First-principles data

crystal & symmetry & case & functional & mean nearest-neighbour distance [angstrom] & shortest Na nearest-neighbour distance [angstrom] & distance from Na to its farthest first-shell neighbor [angstrom] \\
\hline
sodium tantalum fluoride NaTaF6 & P4_2/mcm, #132 & +6.75% shear strain between [001] and [110] & DFT-HSE06 & 1.961 & 2.359 & 2.384 \\